Computed values

Task: estimate the r²SCAN result for cubic MnRuRhSb in No. 216.
Answer: density 10.41 g/cm³, energy above competing phases 13 meV/atom, cohesive energy 4.75 eV/atom and states at Fermi level 0.36 per eV per atom